Simulation summary

wurtzite gallium nitride, complex of a fluorine interstitial defect and gallium-site aluminum, charge 0, spin 1/2, about Cs symmetry, nucleus: Ga with 4 N at 1.94 to 1.95 Å, 1.94 Å from the atom with the most spin, mean of 2 alike / DFT-HSE06 (remark: this charge is never the stable one; the isotropic part lacks core polarization) / isotropic hyperfine parameter a(⁶⁹Ga): -64.0 MHz / ⁶⁹Ga anisotropic hyperfine parameter b (A∥ = a + 2b): -1.40 MHz